Computed values

HSE06 ΔSCF on r2SCAN+rVV10 geometries run on amorphous HfO2 with 6.7 F per nm², Cl atom (bonded to B, and to Hf of the surface; Cl-B 1.97 Å, Cl-surface Hf 2.62 Å) of intact adsorbed BCl3, coverage 0.84 per nm² (remark: not checked against measurements; one small patch, and a learned potential made the glass; the surface is metastable, as it has a lower form) finished: core-level Cl 2p3/2 binding-energy shift (relative to Cl bonded to B in gaseous BCl3) = -1.75 eV